Computed values

At the r2SCAN+rVV10 level, SiMe3Cl adsorbed on GaN(0001), with H on three in four of the top Ga atoms (coverage 0.95 per nm², intact) (remark: the slab has an unscreened polarization field; at best metastable, as a reacted form is lower in r2SCAN+rVV10; a bond of the surface opens) shows a minimum Cl-Ga distance between adsorbate Cl and surface Ga of 2.51 angstrom, a largest change in Si–Cl bond distance upon adsorption of 0.070 angstrom and a largest change in Si–C bond distance upon adsorption of -0.011 angstrom.